DFT results

## Sr0.619Ba0.381TiO3 (space group Pm-3m), random alloy
r2SCAN meta-GGA results
remark: The cell didn't keep the structure that is given, since the atoms of one kind of site moved 0.09 Å together, so its values are those of a distorted form
ΔE<sub>mix</sub>: 1.4 meV/atom
regular-solution coefficient of the mixing energy: 0.030 eV per shared site
mass per unit volume: 5.44 g/cm3
excess volume relative to Vegard's law: 0.9 %